Computed values

Formula  System  Method  Net spin on all the As atoms [electrons]  Net spin on all the B atoms [electrons]  Net spin on all the Ga atoms [electrons]
cubic gallium arsenide  complex formed by B replacing Ga and antisite As on the Ga sublattice, net charge +1, electron spin 1/2, roughly Cs local symmetry  HSE  0.85  0.03  0.13